Calculations on the gas-phase dissociation ZrMeF → ZrMe + F with ωB97M-V//ωB97X-D3(BJ) (remark: not checked against measurements; a ground state's spin is unsure) yield a bond dissociation energy at 0 K of 6.65 eV.

Calculations on the gas-phase dissociation SeEtF → SeF + C2H5 with B2GP-PLYP-D3(BJ)//ωB97X-D3(BJ) (remark: not checked against measurements) yield a bond dissociation energy at 0 K of 2.62 eV.

With ωB97M-V//ωB97X-D3(BJ), we obtain for the gas-phase dissociation ZnMeI → ZnMe + I (remark: not checked against measurements) a bond dissociation energy at 0 K of 3.42 eV.

With PBE0-D3(BJ)//ωB97X-D3(BJ), we obtain for the gas-phase dissociation AsHEt → AsH + C2H5 (remark: not checked against measurements) a bond dissociation energy at 0 K of 2.37 eV.

Calculations on the reaction BHFCl(g) → BFCl(g) + H(g) with PBE0-D3(BJ)//ωB97X-D3(BJ) (remark: not checked against measurements) yield a bond dissociation energy at 0 K of 4.34 eV.

Calculations on the reaction CoOBr(g) → CoO(g) + Br(g) with CCSD(T)//ωB97X-D3(BJ) (remark: not checked against measurements) yield a bond dissociation energy at 0 K of 3.44 eV.

With r²SCAN-D4//ωB97X-D3(BJ), we obtain for the gas-phase dissociation Mo(CO)2(PMe3) → Mo(CO)2 + PMe3 (remark: not checked against measurements; a ground state's spin is unsure) a bond dissociation energy at 0 K of 2.50 eV.

Calculations on the gas-phase dissociation MoMeF3 → MoMeF2 + F with B2GP-PLYP-D3(BJ)//ωB97X-D3(BJ) (remark: not checked against measurements) yield a bond dissociation energy at 0 K of 5.08 eV.

Calculations on cleavage of the InCl₂–NSi₂H₆ bond in gas-phase InCl₂(NSi₂H₆) with r²SCAN-D4//ωB97X-D3(BJ) (remark: not checked against measurements) yield a bond dissociation energy at 0 K of 2.92 eV.

With r²SCAN-D4//ωB97X-D3(BJ), we obtain for the reaction IrOBr₂(g) → IrBr₂(g) + O(g) (remark: not checked against measurements) a bond dissociation energy at 0 K of 4.69 eV.

With ωB97M-V//ωB97X-D3(BJ), we obtain for the reaction CrCl₃(g) → CrCl₂(g) + Cl(g) (remark: not checked against measurements) a bond dissociation energy at 0 K of 2.83 eV.

Calculations on the gas-phase dissociation W(NtBu)(NMe2) → W(NtBu) + NMe2 with r²SCAN-D4//ωB97X-D3(BJ) (remark: not checked against measurements; a ground state's spin is unsure) yield a bond dissociation energy at 0 K of 3.66 eV.